Simulation summary

dimerized Si(100) (2×1) fully covered by OH/H pairs, one per dimer, with the OH groups in line along one side of the row, C atom (in CH3; bonded to 3 H, and to Si of the surface) of reacted AlMe3 (split into C2H7AlO (with OH from the slab, on O) and CH3 (on Si)), coverage 0.85 per nm²
functional: r2SCAN+rVV10
remark: other products may be lower
bond length C-H: 1.09 Å
bond length C-Si (to the surface): 1.88 Å
height above the adsorbate-free surface's top heavy atom: 0.3 Å

single Al adsorbate per surface cell on the (110) surface of CsCl-type RuAl, 101 Å² surface cell
functional: DFT (r2SCAN)
mean Al-Al bond length between added atoms and the substrate: 2.83 Å
mean Ru-Al bond length between added atoms and the substrate: 2.39 Å

Ru(CH2C(CH)CH2)(CO)3 adsorbed on Ru(0001) precovered with 12.6 O per nm², 1.59 nm² cell
functional: rev-vdW-DF2
remark: this method missed its lab check on clean surfaces; a ligand is bound by another atom than usual
change in adsorption energy from the clean surface (positive if weaker): 4.30 eV

amorphous-phase Si4O5N2, one HF molecule
functional: PBE0-D3(BJ) on r2SCAN+rVV10 geometries
remark: not checked against measurements; a learned potential made the glass; for the intact gas, which may also react with the glass; in some cells the gas reacts beyond the saddle, or one of the path's saddles is unconfirmed, so the barrier may be too low, or the top is approximate, as no saddle converged
barrier to permeation (highest point of the easiest path through the glass, relative to the free gas, median over 5 cells): 0.61 eV
barrier to diffusion (highest point of the easiest path through the glass, relative to the lowest site, median over 5 cells): 1.11 eV

neutral P atom interacting with a neutral Xe atom in vacuum, lowest electronic state found, relative to the separate atoms
functional: scalar-relativistic r2SCAN
remark: not checked against measurements
interaction energy (0.25 Å apart): 8495.6 eV
interaction energy (0.3 Å apart): 5670.8 eV
interaction energy (0.35 Å apart): 3876.0 eV
interaction energy (0.4 Å apart): 2719.7 eV
interaction energy (0.45 Å apart): 1976.4 eV
interaction energy (0.5 Å apart): 1482.5 eV

one F atom replacing one O atom in amorphous In-Zn oxide (In:Zn atomic ratio 1:2), at an O site originally bonded to Zn at 1.96 Å, Zn at 2.03 Å, In at 2.06 Å, In at 2.46 Å
functional: hybrid DFT (HSE06)
remark: a learned potential made the glass; not checked against measurements; one site in one model
reaction energy of filling the O vacancy (negative if favourable) (from ½F2, charge 0 when empty and +1 when filled, Fermi level at the conduction band minimum): -3.91 eV
reaction energy of filling the O vacancy (negative if favourable) (from ½F2, charge +2 when empty and +1 when filled, Fermi level at the conduction band minimum): -5.83 eV

fcc Al(111) under a thin melt-quenched SiO2 layer deposited with about 4 extra O atoms per nm², layer of 42 atoms per nm², mean of 2 samples, 111 Å² surface cell
functional: LAK + Boltzmann transport
remark: the same calculation in r2SCAN missed its lab check; a learned potential made the layer
diffuseness 1 - p of electron scattering (share of drift momentum lost, 0 if specular): 0.879
added resistivity times thickness per surface of a thick film: 8.50 μΩ cm nm

bare W(110), reaction Hf(NMe2)4 → C8H23HfN4* + H* (by C-H scission; Hf(NMe2)4 = tetrakis(dimethylamido)hafnium), 1.13 nm² cell, gas at 10 Pa
functional: transition-state theory on r2SCAN+rVV10
remark: this method missed its lab check on sticking probabilities
Arrhenius activation energy of the reaction from the adsorbed state (250 °C): 0.29 eV
log10 of the prefactor of the reaction from the adsorbed state in s⁻¹ (250 °C): 13.2
log10 of the rate constant of the reaction from the adsorbed state in s⁻¹ (250 °C): 10.5
log10 of the reverse rate constant in s⁻¹ (250 °C): 0.5
log10 of the reaction probability per collision (250 °C): 0.0

CoSi (P213), free-standing 0.66 nm thick (100) film, 12 atomic layers, both faces Co/Si-terminated and cut 0.87 Å above the next Co/Si layer, 300 K, current along the less conductive in-plane <100> axis
functional: RPBE on rescaled r2SCAN geometries
remark: not checked against measurements; functionals differ widely on its moments; very sensitive to the Fermi level
ballistic conductance per width: 2.22 G₀/nm
ballistic conductance per cross-sectional area: 0.257 ×10¹⁵ S/m²
ratio to the bulk's ballistic conductance per area: 3.41
ratio to the bulk's conductivity (at the same constant relaxation time): 3.44
share of the ballistic conductance in the majority spin channel: 58 %

β-Si3N4(0001) with 6.0 F and 6.0 NH per nm², surface F atom (bonded to Al of the adsorbate; accepting an H bond from N; 0.8 Å above the adsorbate-free surface's top heavy atom) beside reacted AlMe3 (split into C2H6AlF (with F from the slab, with no bond to the surface) and CH3 (on Si)), coverage 0.67 per nm²
functional: PBEsol ΔSCF on r2SCAN+rVV10 geometries
remark: its lab check passed, but had no case like this; other products may be lower
core-level F 1s binding energy (from the vacuum level of the adsorbate-free surface, calibrated to one measured line): 690.67 eV

amorphous Si40O70 (SiOₓ, x = 1.75), reaction Si-Si + H2O → Si-OH + H-Si of one molecule with one Si-Si bond, at one 2.29 Å bond picked for a low transition state and as typical, with the attacked Si bonded to 3 O and 1 Si, and the leaving Si to 3 O and 1 Si at angles of 100°, 109° and 120° to the bond
functional: r2SCAN+rVV10
remark: the glass is a bond-switching model
zero-point correction to the energy of the molecule beside the bond before it reacts (relative to the free gas and the empty glass): 0.13 eV
zero-point correction to the reaction energy (from the free gas and the empty glass): 0.10 eV

zinc blende AlN with Zn on 12.5% of the cation sites and Hf on 12.5% of the cation sites, stress-free, one quasi-random Al36Zn6Hf6N48 cell
functional: DFT (r2SCAN)
remark: not checked against measurements
energy relative to the wurtzite phase: 27.8 meV per formula unit

atomic Cl adsorbed on bare Ge(111), with adatoms and rest atoms (2×2), coverage 0.60 per nm²
functional: r2SCAN+rVV10
remark: this method missed its lab check; the gap nearly closes, so it's sensitive to the cell and method
adsorption energy (negative if bound): -3.39 eV
adsorption energy (against half a free Cl2 molecule): -2.08 eV

Ta,N-codoped monoclinic Hf0.5Zr0.5O2 (P21/c) with Ta on 6.25% of cation sites and N on 3.12% of anion sites, stress-free, one quasi-random Hf15Zr15Ta2O62N2 cell
functional: r2SCAN+rVV10
remark: not checked against measurements
mean optical permittivity: 4.89

Pt(MeCp)Me3 adsorbed on bare α-Al2O3(0001), coverage 0.73 per nm², intact
functional: r2SCAN+rVV10
deformation energy of the surface: 0.33 eV
deformation energy of the adsorbate: 0.11 eV
interaction energy of the deformed adsorbate and surface: -1.74 eV
nonlocal dispersion term of the adsorption energy: -0.48 eV

SiH2N(C(CH3)(NCH(CH3)2))(CH(CH3)2) adsorbed on Co/Si-terminated CoSi2(110)
functional: optB88-vdW//rev-vdW-DF2
remark: the same calculation in rev-vdW-DF2 missed its lab check
formation energy (against CH4(g), NH3(g), SiH4(g) and H2(g)): 4.41 eV

Σ39 (752)[-111] symmetric tilt grain boundary in CsCl-type IrAl
functional: DFT (r2SCAN)
remark: not checked against measurements
grain boundary energy: 1.467 J/m²
excess volume per area: 0.42 Å

Ti-substituted Pca2₁ ZrO2, 6.25% of cation sites, stress-free, one quasi-random Zr30Ti2O64 cell, uniform polarization reversal with oxygen crossing the cation planes, through Pbcm
functional: DFT (PBEsol)
remark: not checked against measurements
switching barrier: 121.5 meV per formula unit
energy of the reversed state relative to the start, with the dopants left in place: 0.1 meV per formula unit
spontaneous polarization (half the charge switched along c): 67.7 μC/cm²

Sn-doped m-HfO2 (P21/c), 6.25 cat% Sn, stress-free, one quasi-random Hf30Sn2O64 cell
functional: HSE06 on r2SCAN+rVV10 geometries
remark: not checked against measurements
energy relative to the polar Pca21 phase: -65.4 meV per formula unit

gas-phase reaction Zr(iPr)(NMe2)3 → Zr(NMe2)3 + iPr
functional: ωB97M-V//PBE0-D3(BJ)
remark: not checked against measurements
bond dissociation enthalpy at 298 K: 271.1 kJ/mol
Gibbs energy of reaction at 298 K and 1 bar: 215 kJ/mol
Gibbs energy of reaction at 500 K and 1 bar: 176 kJ/mol
Gibbs energy of reaction at 700 K and 1 bar: 138 kJ/mol

the reaction PH2* → PH* + H* on Si-terminated hexagonal MoSi2(10-11)
functional: optB88-vdW//rev-vdW-DF2
remark: not checked against measurements; the surface itself rearranges
reaction energy (each species adsorbed separately): 0.08 eV

monoclinic (P21/c) ZrO2 with Gd on 6.25% of the cation sites and Nb on 6.25% of the cation sites, stress-free, one quasi-random Zr28Gd2Nb2O64 cell
functional: hybrid DFT (HSE06)
remark: not checked against measurements; 4f levels left out
theoretical band gap (counting any defect levels): 4.7 eV

amorphous SiO2 surface carrying 4.1 × 10¹⁴ OH/cm², band of the twist of CH2 bonded to C and Si (mixed with the rock of CH3 bonded to C; the higher in wavenumber of 2 such; one mode per cell) at the reacting site after the step O-H* + Si(nPr)(OMe)3 → O-Si(nPr)(OMe)2* + MeOH, 1.5 nm² cell
functional: rev-vdW-DF2
remark: such values missed their lab check in r2SCAN+rVV10; one small patch, and a learned potential made the glass; the product may have lower forms
harmonic wavenumber: 1198 cm-1

4H-silicon carbide, Cu_Si, 4H polytype, charge -2, spin 1/2, on the hexagonal site of Si, about Cs symmetry, nucleus: Si with 4 C at 1.82 to 1.90 Å, 3.08 Å from the atom with the most spin, mean of 4 alike
functional: r2SCAN on HSE06 geometries
net spin on the atom (in its Voronoi cell): 0.001 electrons